Simulation summary

(B_Ga + Sc_Ga) pair at the 180° (21-30) DW in wz-GaN, kinked IDB*, kink spacing 2½ cells, migrating by kink motion, charge state 0, defect at fractional coordinates (0.333, 0.667, 0) and (-0.667, -0.333, 0) of the nonpolar parent cell, one defect per 87 Å² of wall by r2SCAN on r2SCAN+rVV10 geometries (remark: not checked against measurements) → binding energy between defect and domain wall, E_b > 0 for attraction 0.336 eV, magnitude of the defect energy difference between the two domains 0.000 eV